crystal & symmetry & theory & electron effective mass [m_e] \\
\hline
tetragonal copper mercury gallium telluride (CuHg2GaTe4) & I-4 & TASK & 0.03 \\